Simulation summary

At the rev-vdW-DF2 level, Al(C2H5)F2 adspecies on the Al termination of Ni2Al3(10-11) (remark: this method missed its lab check on binding energies) shows a Gibbs adsorption energy within the harmonic approximation at 200 °C and 10 Pa of -0.99 eV, a Gibbs adsorption energy within the harmonic approximation at 300 °C and 10 Pa of -0.72 eV and a Gibbs adsorption energy within the harmonic approximation at 400 °C and 10 Pa of -0.45 eV.

According to optB88-vdW//rev-vdW-DF2, the Al(N,N'-dimethylacetamidinate)(CH3)2 fragment on Al/Ni-terminated NiAl(110) (Me-amd: N,N'-dimethylacetamidinate) (remark: the same calculation in rev-vdW-DF2 missed its lab check on binding energies) has a Gibbs adsorption energy within the harmonic approximation at 200 °C and 10 Pa of 0.20 eV.